AlHMe2 adsorbed on TiN(111), with a full layer of NH in the places of the next N, coverage 1.08 per nm², intact | r2SCAN+rVV10 (remark: an idealized termination; at best metastable, as a reacted form is lower in r2SCAN+rVV10) | Q_Bader(adsorbate), net 0.05 e | Δφ upon adsorption 1.54 eV
Mo(PF3)5 on the Si-precovered (15.7 atoms nm⁻²), Si-terminated tetragonal MoSi2(112) surface, 1.65 nm² cell | rev-vdW-DF2 (remark: the surface itself rearranges; the layer rearranges into a lower form than its reference; the search may have missed a lower arrangement of the layer; the layer is metastable) | adsorbate net charge from Bader charge analysis -0.42 e | work function shift upon adsorption 0.76 eV | upper end of the adsorbate's harmonic vibrational spectrum 876 cm-1